DFT results

1. cyclo-CH₂CH₂CH₂CHCH adsorbed on Pt(111): optB88-vdW//rev-vdW-DF2 (remark: the same calculation in rev-vdW-DF2 missed its lab check on binding energies) adsorption free energy in the harmonic approximation at 200 °C and 10 Pa -0.31 eV, adsorption free energy in the harmonic approximation at 300 °C and 10 Pa -0.03 eV, adsorption free energy in the harmonic approximation at 400 °C and 10 Pa 0.25 eV
2. cyclo[CH2CH2CH2CHCH] adsorbed on Al/Cu-terminated η2-CuAl(001) (axes b < c < a): rev-vdW-DF2 (remark: this method missed its lab check on binding energies) adsorption free energy in the harmonic approximation at 200 °C and 10 Pa 0.03 eV, adsorption free energy in the harmonic approximation at 300 °C and 10 Pa 0.30 eV, adsorption free energy in the harmonic approximation at 400 °C and 10 Pa 0.57 eV
3. Al(CH3)2Cp adsorbed on Al/Ru-terminated RuAl(110): r²SCAN+rVV10//rev-vdW-DF2 (remark: the same calculation in rev-vdW-DF2 missed its lab check on binding energies; an adsorbate's ring lies on the surface, and has nearly left its metal; some starts fell apart, so it may be short-lived; the slab's lower magnetic state isn't used) adsorption free energy in the harmonic approximation at 200 °C and 10 Pa -1.87 eV, adsorption free energy in the harmonic approximation at 300 °C and 10 Pa -1.53 eV, adsorption free energy in the harmonic approximation at 400 °C and 10 Pa -1.20 eV
4. HCN adsorbed on Al-terminated D023-ZrAl3(110): optB88-vdW//rev-vdW-DF2 (remark: the same calculation in rev-vdW-DF2 missed its lab check on binding energies) adsorption free energy in the harmonic approximation at 200 °C and 10 Pa -0.62 eV, adsorption free energy in the harmonic approximation at 300 °C and 10 Pa -0.36 eV, adsorption free energy in the harmonic approximation at 400 °C and 10 Pa -0.10 eV
5. Al(acac)Cl2 adsorbed on Al-terminated Ni2Al3(10-11), acac: acetylacetonate: RPBE//rev-vdW-DF2 (remark: the same calculation in rev-vdW-DF2 missed its lab check on binding energies) adsorption free energy in the harmonic approximation at 200 °C and 10 Pa 0.49 eV, adsorption free energy in the harmonic approximation at 300 °C and 10 Pa 0.80 eV, adsorption free energy in the harmonic approximation at 400 °C and 10 Pa 1.11 eV
6. cyclic fragment cyclo[CH(SiCl₃)CHCHCHCH] adsorbed at the Si/Ti-terminated (131) facet of C54-TiSi₂, with a < b < c: rev-vdW-DF2 (remark: this method missed its lab check on binding energies; some starts fell apart, so it may be short-lived) adsorption free energy in the harmonic approximation at 200 °C and 10 Pa -0.46 eV, adsorption free energy in the harmonic approximation at 300 °C and 10 Pa -0.16 eV, adsorption free energy in the harmonic approximation at 400 °C and 10 Pa 0.14 eV
7. Ni(CH2CHCH2)Cp adsorbed on Al-terminated NiAl(100): r²SCAN+rVV10//rev-vdW-DF2 (remark: the same calculation in rev-vdW-DF2 missed its lab check on binding energies) adsorption free energy in the harmonic approximation at 200 °C and 10 Pa -2.56 eV, adsorption free energy in the harmonic approximation at 300 °C and 10 Pa -2.26 eV, adsorption free energy in the harmonic approximation at 400 °C and 10 Pa -1.97 eV
8. Al(C₂H₅)I₂ adsorbate on Al/Cu-terminated θ-phase CuAl₂(101): r²SCAN+rVV10//rev-vdW-DF2 (remark: the same calculation in rev-vdW-DF2 missed its lab check on binding energies; some starts fell apart, so it may be short-lived) adsorption free energy in the harmonic approximation at 200 °C and 10 Pa -0.72 eV, adsorption free energy in the harmonic approximation at 300 °C and 10 Pa -0.45 eV, adsorption free energy in the harmonic approximation at 400 °C and 10 Pa -0.18 eV
9. CH3CH(CH3)NCCH2 adsorbed on Ni/Si-terminated NiSi(010) (axes b < a < c): optB88-vdW//rev-vdW-DF2 (remark: the same calculation in rev-vdW-DF2 missed its lab check on binding energies) adsorption free energy in the harmonic approximation at 200 °C and 10 Pa -1.39 eV, adsorption free energy in the harmonic approximation at 300 °C and 10 Pa -1.08 eV, adsorption free energy in the harmonic approximation at 400 °C and 10 Pa -0.78 eV
10. SiHBr₃ on Si-terminated Mo₅Si₃(110): rev-vdW-DF2 (remark: this method missed its lab check on binding energies) adsorption free energy in the harmonic approximation at 200 °C and 10 Pa 0.73 eV, adsorption free energy in the harmonic approximation at 300 °C and 10 Pa 0.98 eV, adsorption free energy in the harmonic approximation at 400 °C and 10 Pa 1.23 eV
11. BH2OC(CH3)(CHC(CH3)(O)) adsorbed on Rh(100): optB88-vdW//rev-vdW-DF2 (remark: the same calculation in rev-vdW-DF2 missed its lab check on binding energies; a lower, chelated state may have been missed; some starts fell apart, so it may be short-lived) adsorption free energy in the harmonic approximation at 200 °C and 10 Pa -0.76 eV, adsorption free energy in the harmonic approximation at 300 °C and 10 Pa -0.46 eV, adsorption free energy in the harmonic approximation at 400 °C and 10 Pa -0.17 eV